D022 VAl3 (I4/mmm), -0.8% uniaxial strain along [100]
functional: GGA-PBEsol
remark: without LO-TO splitting
highest optical phonon frequency at Γ: 396 1/cm

tetragonal Mg1 Pd2 Pt1 (P4/mmm, no. 123), +2% (001) biaxial strain, out-of-plane dimension fixed
functional: HSE12s
remark: without LO-TO splitting
highest optical phonon frequency at Γ: 233 1/cm

orthorhombic ordered SiSe$_{1.5}$S$_{0.5}$ (Fmm2, no. 42)
functional: GGA-PBEsol
remark: without LO-TO splitting
highest optical phonon frequency at Γ: 270 1/cm

tetragonal Pt1 W1 Zr6 (I4/mmm, no. 139), P = 4.5 GPa
functional: GGA-PBEsol
remark: without LO-TO splitting
highest optical phonon frequency at Γ: 209 1/cm

monoclinic S1 Se7 W1 Zr3 (Pm, no. 6)
functional: GFN1-xTB (tight binding)
remark: doubtful: it relaxed to a cell whose proportions differ from the given one's by over 8%; without LO-TO splitting
highest optical phonon frequency at Γ: 314 1/cm

Ba3SrTa2O9 (P-3m1), -1.2% biaxial strain in the (10-10) plane
functional: HSE06 hybrid DFT
remark: without LO-TO splitting
highest optical phonon frequency at Γ: 859 1/cm

tetragonal N1 V2 Zr1 (P4/nmm, no. 129)
functional: r2SCAN meta-GGA
remark: without LO-TO splitting
highest optical phonon frequency at Γ: 520 1/cm

hexagonal C1 Si5 (P$\bar{6}$m2, no. 187)
functional: GGA-PBEsol
remark: without LO-TO splitting
highest optical phonon frequency at Γ: 718 1/cm

hexagonal Cu1 K1 S1 (P$\bar{6}$m2, no. 187)
functional: PET-OMat-S (machine-learned potential)
remark: without LO-TO splitting
highest optical phonon frequency at Γ: 223 1/cm

tetragonal Cl5 Cs2 Ga1 (I4mm, no. 107)
functional: PET-OMAD-S (machine-learned potential)
remark: without LO-TO splitting
highest optical phonon frequency at Γ: 338 1/cm

trigonal O6 Se1 Sn1 Sr1 (P312, no. 149), cell parameters taken from SrSnTeO$_6$
functional: r2SCAN meta-GGA
remark: without LO-TO splitting
highest optical phonon frequency at Γ: 651 1/cm

monoclinic ordered Zn$_{0.2}$Hg$_{0.8}$S$_{0.2}$Se$_{0.2}$Te$_{0.6}$ (Cm, no. 8)
functional: MACE-MPA-0 (machine-learned potential)
remark: without LO-TO splitting
highest optical phonon frequency at Γ: 217 1/cm

Cr2AlB (P63/mmc)
functional: HSE06 hybrid DFT
remark: without LO-TO splitting
highest optical phonon frequency at Γ: 753 1/cm

cubic Ni4 Sc1 Ti1 (F$\bar{4}$3m, no. 216)
functional: r2SCAN meta-GGA
remark: without LO-TO splitting
highest optical phonon frequency at Γ: 371 1/cm

MoNi (Pmma)
functional: r2SCAN meta-GGA
remark: without LO-TO splitting
highest optical phonon frequency at Γ: 254 1/cm

AlB2-type HfB2 (P6/mmm), +1.5% biaxial strain in the (10-10) plane
functional: PET-MAD-S 1.6 (machine-learned potential)
remark: without LO-TO splitting
highest optical phonon frequency at Γ: 755 1/cm

Rb2YBiS4 (P2/m), at 4 GPa
functional: HSE06 hybrid DFT
remark: without LO-TO splitting
highest optical phonon frequency at Γ: 285 1/cm

Ba3MgO (Pm-3m), +2% biaxial strain in the (001) plane
functional: SOGGA
remark: without LO-TO splitting
highest optical phonon frequency at Γ: 159 1/cm

SrGaN (P4/nmm), -2% uniaxial strain along [100]
functional: r2SCAN meta-GGA
remark: without LO-TO splitting
highest optical phonon frequency at Γ: 699 1/cm

trigonal Mg1 S2 Te4 Zn5 (P3m1, no. 156), P = 6 GPa
functional: GGA-PBEsol
remark: without LO-TO splitting
highest optical phonon frequency at Γ: 424 1/cm

orthorhombic Nb1 Ni2 (Immm, no. 71)
functional: GGA-PBEsol
remark: without LO-TO splitting
highest optical phonon frequency at Γ: 243 1/cm

monoclinic Ba2 La1 O6 Zr1 (C2/m, no. 12), P = 8 GPa
functional: GGA-PBEsol
remark: without LO-TO splitting
highest optical phonon frequency at Γ: 721 1/cm

rhombohedral ordered Cd$_{0.5}$Zn$_{0.5}$O (R3m, no. 160)
functional: r2SCAN meta-GGA
remark: without LO-TO splitting
highest optical phonon frequency at Γ: 577 1/cm

C15 TiCr$_2$, shear strain of +2.25% between the [001] and [110] directions
functional: GGA-PBEsol
remark: without LO-TO splitting
highest optical phonon frequency at Γ: 425 1/cm